Ti8TaZrHf2 in C2/m by AM05 (remark: doubtful: it includes the strain energy of another functional's geometry) => formation energy 0.04 eV atom⁻¹
SrTa2SO5 in Cm by MACE-MPA-0 (machine-learned potential) => formation energy -2.82 eV atom⁻¹